Simulation summary

TaGe2(11-21) surface [P6222, hexagonal] / PET-MAD, on structures that it relaxed and DFT didn't (remark: on (11−21), with the saddle 0.40 eV below the gas) / activation energy for dissociative chemisorption of H2(g) (ML potential energies and geometries): 0.00 eV